methylated amorphous SiO2 (a model of SiOCH), with 2.8 Si-CH3 and 1.4 OH per nm², reaction O-H* + SiHCl3 → O-SiCl3* + H2, 1.45 nm² cell, gas at 10 Pa
functional: transition-state theory on rev-vdW-DF2//r²SCAN+rVV10
remark: this method missed its lab check on sticking probabilities; one patch of a glass that a learned potential made; the slab may have a lower form; with estimated vibrations
log10[k(250 °C)/s⁻¹] for the adsorbed precursor state reacting: -2.8

amorphous Si3N4 with 4.3 NH2 and 4.3 NH per nm², reaction N-H* + B2H6 → N-B2H5* + H2, 1.16 nm² cell, gas at 10 Pa
functional: transition-state theory on rev-vdW-DF2//r²SCAN+rVV10
remark: this method missed its lab check on sticking probabilities; a higher saddle may lie on the way; its edge-sharing tetrahedra may be unusually reactive; one patch of a glass that a learned potential made; other bonds change too; the saddle may be that of another motion; the slab has a lower form; with estimated vibrations
log10[k(250 °C)/s⁻¹] for the adsorbed precursor state reacting: -5.5